Computed values

When BaPdWO6 [P312] is calculated with DFT (r2SCAN), the maximum longitudinal piezoelectric stress coefficient is 0.28 C/m², the max. longitudinal piezo coefficient d is 4.7 pC/N, the largest piezoelectric shear constant d is 11.4 pC/N, the absolute hydrostatic piezoelectric constant dh is 0.0 pC/N, the highest longitudinal piezoelectric coefficient g is 31.1 mV m/N and the maximum thickness-mode electromechanical coupling coefficient k_t² is 0.3 %.

We ran r²SCAN+rVV10 and r²SCAN on the silver indium aluminum telluride AgInAl4Te8 [C2] and found that its maximum longitudinal piezoelectric stress coefficient is 0.12 C/m², its max. longitudinal piezo coefficient d is 2.4 pC/N, its largest piezoelectric shear constant d is 4.8 pC/N, its absolute hydrostatic piezoelectric constant dh is 0.2 pC/N, its highest longitudinal piezoelectric coefficient g is 26.0 mV m/N and its maximum thickness-mode electromechanical coupling coefficient k_t² is 0.2 %.

When Cu3TaTe3S [R3m] is calculated with r²SCAN+rVV10 and r²SCAN, the maximum longitudinal piezoelectric stress coefficient is 0.19 C/m², the max. longitudinal piezo coefficient d is 3.6 pC/N, the largest piezoelectric shear constant d is 4.6 pC/N, the absolute hydrostatic piezoelectric constant dh is 1.9 pC/N, the highest longitudinal piezoelectric coefficient g is 50.1 mV m/N and the maximum thickness-mode electromechanical coupling coefficient k_t² is 0.8 %.

We ran PBEsol+U on Eu2MnSi2O7 [P-42_1m] and found that its maximum longitudinal piezoelectric stress coefficient is 0.07 C/m², its max. longitudinal piezo coefficient d is 0.8 pC/N, its largest piezoelectric shear constant d is 3.0 pC/N, its absolute hydrostatic piezoelectric constant dh is 0.0 pC/N, its highest longitudinal piezoelectric coefficient g is 8.7 mV m/N and its maximum thickness-mode electromechanical coupling coefficient k_t² is 0.0 %.

We ran DFT (r2SCAN) on NaSm3GeS7 [P6_3] and found that its maximum longitudinal piezoelectric stress coefficient is 1.61 C/m², its max. longitudinal piezo coefficient d is 37.8 pC/N, its largest piezoelectric shear constant d is 41.9 pC/N, its absolute hydrostatic piezoelectric constant dh is 7.1 pC/N, its highest longitudinal piezoelectric coefficient g is 158 mV m/N and its maximum thickness-mode electromechanical coupling coefficient k_t² is 15.1 %.

We ran r²SCAN and HSE06 on cobalt mercury thiocyanate (HgCo(SCN)4) [I-4] and found that its maximum longitudinal piezoelectric stress coefficient is 0.03 C/m², its absolute hydrostatic piezoelectric constant dh is 0.0 pC/N, its maximum thickness-mode electromechanical coupling coefficient k_t² is 0.0 %, its peak electromechanical coupling k² of the shear thickness mode is 1.4 %, its largest thin-film piezoelectric coefficient e31,f is 0.09 C/m² and its highest figure of merit for piezoelectric energy harvesting is 0.18 GPa.

We ran DFT (r2SCAN) on LiBeSb [P63mc] and found that its maximum longitudinal piezoelectric stress coefficient is 0.77 C/m², its max. longitudinal piezo coefficient d is 6.7 pC/N, its largest piezoelectric shear constant d is 7.1 pC/N, its absolute hydrostatic piezoelectric constant dh is 1.6 pC/N, its highest longitudinal piezoelectric coefficient g is 40.8 mV m/N and its maximum thickness-mode electromechanical coupling coefficient k_t² is 2.8 %.

When Na5Tb4Si4O16F [I-4] is calculated with DFT (r2SCAN), the maximum longitudinal piezoelectric stress coefficient is 0.16 C/m², the max. longitudinal piezo coefficient d is 1.8 pC/N, the largest piezoelectric shear constant d is 7.3 pC/N, the absolute hydrostatic piezoelectric constant dh is 0.0 pC/N, the highest longitudinal piezoelectric coefficient g is 17.5 mV m/N and the maximum thickness-mode electromechanical coupling coefficient k_t² is 0.1 %.

We ran r²SCAN+rVV10 and r²SCAN on the gallium aluminum antimonide Ga2AlSb3 [I-4m2] and found that its maximum longitudinal piezoelectric stress coefficient is 0.20 C/m², its max. longitudinal piezo coefficient d is 2.3 pC/N, its largest piezoelectric shear constant d is 4.0 pC/N, its absolute hydrostatic piezoelectric constant dh is 0.0 pC/N, its highest longitudinal piezoelectric coefficient g is 17.9 mV m/N and its maximum thickness-mode electromechanical coupling coefficient k_t² is 0.3 %.

When the indium aluminum fluoride InAl2F9 [P321] is calculated with DFT (r2SCAN), the maximum longitudinal piezoelectric stress coefficient is 0.33 C/m², the max. longitudinal piezo coefficient d is 3.1 pC/N, the largest piezoelectric shear constant d is 6.3 pC/N, the absolute hydrostatic piezoelectric constant dh is 0.0 pC/N, the highest longitudinal piezoelectric coefficient g is 67.2 mV m/N and the maximum thickness-mode electromechanical coupling coefficient k_t² is 4.3 %.

When SrCaMo2O8 [I-4m2] is calculated with DFT (r2SCAN), the maximum longitudinal piezoelectric stress coefficient is 0.03 C/m², the max. longitudinal piezo coefficient d is 0.7 pC/N, the largest piezoelectric shear constant d is 2.4 pC/N, the absolute hydrostatic piezoelectric constant dh is 0.0 pC/N, the highest longitudinal piezoelectric coefficient g is 10.6 mV m/N and the maximum thickness-mode electromechanical coupling coefficient k_t² is 0.0 %.

When BeSnAsP [I2_12_12_1] is calculated with DFT (r2SCAN), the maximum longitudinal piezoelectric stress coefficient is 0.07 C/m², the max. longitudinal piezo coefficient d is 0.6 pC/N, the largest piezoelectric shear constant d is 1.2 pC/N, the absolute hydrostatic piezoelectric constant dh is 0.0 pC/N, the highest longitudinal piezoelectric coefficient g is 5.1 mV m/N and the maximum thickness-mode electromechanical coupling coefficient k_t² is 0.0 %.

When magnesium zirconate (MgZrO3) [R3c] is calculated with DFT (r2SCAN), the maximum longitudinal piezoelectric stress coefficient is 0.55 C/m², the max. longitudinal piezo coefficient d is 4.1 pC/N, the largest piezoelectric shear constant d is 9.3 pC/N, the absolute hydrostatic piezoelectric constant dh is 3.6 pC/N, the highest longitudinal piezoelectric coefficient g is 24.5 mV m/N and the maximum thickness-mode electromechanical coupling coefficient k_t² is 0.8 %.

We ran DFT (r2SCAN) on Ga2AlN3 [Imm2] and found that its maximum longitudinal piezoelectric stress coefficient is 0.48 C/m², its max. longitudinal piezo coefficient d is 1.4 pC/N, its largest piezoelectric shear constant d is 2.4 pC/N, its absolute hydrostatic piezoelectric constant dh is 0.0 pC/N, its highest longitudinal piezoelectric coefficient g is 16.9 mV m/N and its maximum thickness-mode electromechanical coupling coefficient k_t² is 0.6 %.

When Sn2SeS [Pmc2_1] is calculated with r²SCAN+rVV10 and r²SCAN, the maximum longitudinal piezoelectric stress coefficient is 0.68 C/m², the max. longitudinal piezo coefficient d is 16.0 pC/N, the largest piezoelectric shear constant d is 22.9 pC/N, the absolute hydrostatic piezoelectric constant dh is 4.5 pC/N, the highest longitudinal piezoelectric coefficient g is 55.4 mV m/N and the maximum thickness-mode electromechanical coupling coefficient k_t² is 2.9 %.

When half-Heusler yttrium platinum antimonide is calculated with DFT (r2SCAN), the maximum longitudinal piezoelectric stress coefficient is 0.41 C/m², the max. longitudinal piezo coefficient d is 3.9 pC/N, the largest piezoelectric shear constant d is 6.7 pC/N, the absolute hydrostatic piezoelectric constant dh is 0.0 pC/N, the highest longitudinal piezoelectric coefficient g is 22.4 mV m/N and the maximum thickness-mode electromechanical coupling coefficient k_t² is 0.6 %.